DFT results

rev-vdW-DF2 run on SiH3Cl* dissociation to SiH2Cl* + H* on the (112) face of Si-terminated tetragonal MoSi2 carrying 2.4 (CH3)3CN per nm², 1.65 nm² cell (remark: not checked against measurements) finished: reaction energy with each species adsorbed separately = -0.85 eV